DFT (PBEsol) predicts that a (001)-oriented C54 TiGe<sub>2</sub> surface (space group Fddd) (film thickness 8.8 Å) has a density of states within about 0.2 eV of the Fermi energy of 0.936 states/eV per atom.
DFT (PBEsol) predicts that the (110) surface of TiTaGe2Si2 (space group F222) (8.5 Å film) has a density of states within about 0.2 eV of the Fermi energy of 0.611 states/eV per atom.
DFT (PBEsol) gives a (100)-oriented tetragonal Hf<sub>4</sub>N<sub>3</sub> surface (space group I4/mmm) (film thickness 4.5 Å) (remark: doubtful) a density of states within about 0.2 eV of the Fermi energy of 0.316 states/eV per atom.
DFT (PBEsol) predicts that the (100) surface of CaN2 (space group I4/mmm) (3.5 Å film) has a density of states within about 0.2 eV of the Fermi energy of 0.475 states/eV per atom.
DFT (PBE) predicts that a (010)-oriented orthorhombic CoNiGeSi surface (space group Pmc2<sub>1</sub>) (film thickness 11.8 Å) has a density of states within about 0.2 eV of the Fermi energy of 0.385 states/eV per atom.
DFT (PBEsol) gives the (100) surface of TaNi3 (space group Pmmn) (6.3 Å film) a density of states within about 0.2 eV of the Fermi energy of 0.450 states/eV per atom.
DFT (PBE) gives a (11-20)-oriented hexagonal AgAl surface (space group P-6m2) (film thickness 10.4 Å) (remark: doubtful) a density of states within about 0.2 eV of the Fermi energy of 0.293 states/eV per atom.
DFT (PBEsol) predicts that a (001)-oriented tetragonal MnAu<sub>2</sub> surface (space group I4/mmm) (film thickness 12.9 Å) has a density of states within about 0.2 eV of the Fermi energy of 0.517 states/eV per atom, a spin polarisation near the Fermi level of -39.35 % and a maximum site-projected spin moment of 3.876 μ_B.
DFT (PBEsol) predicts that a (10-10)-oriented slab of ZrN (roughly 11 angstroms thick) has a density of states within about 0.2 eV of the Fermi energy of 0.372 states/eV per atom.
DFT (PBE) gives a (001)-oriented alpha-Fe surface (film thickness 12.6 Å) a density of states within about 0.2 eV of the Fermi energy of 1.158 states/eV per atom, a spin polarisation near the Fermi level of -1.18 % and a maximum site-projected spin moment of 2.871 μ_B.
DFT (LDA) gives the (110) surface of Li2PdIn (space group F-43m) (6.7 Å film) a density of states within about 0.2 eV of the Fermi energy of 0.489 states/eV per atom.
DFT (PBE) predicts that a (10-10)-oriented slab of Ti (roughly 11 angstroms thick) has a density of states within about 0.2 eV of the Fermi energy of 1.333 states/eV per atom.
DFT (PBEsol) predicts that cubic Li<sub>2</sub>ZnGe (space group F-43m) (remark: doubtful) has a density of states within about 0.2 eV of the Fermi energy of 0.031 states/eV per atom.
DFT (r2SCAN) predicts that a (100) film of Pd2PtCo3O6 (about 13 Å thick (on the ordered crystal's own axes)) has a density of states within about 0.2 eV of the Fermi energy of 0.382 states/eV per atom.
r²SCAN+rVV10 predicts that the (110) surface of PtPdCo2 (space group Pmmm) (8.7 Å film) has a density of states within about 0.2 eV of the Fermi energy of 0.896 states/eV per atom, a spin polarisation near the Fermi level of -68.16 % and a maximum site-projected spin moment of 2.212 μ_B.
DFT (PBE) predicts that a (0001)-oriented dhcp Co surface (film thickness 9.9 Å) has a density of states within about 0.2 eV of the Fermi energy of 0.926 states/eV per atom, a spin polarisation near the Fermi level of -65.91 % and a maximum site-projected spin moment of 1.718 μ_B.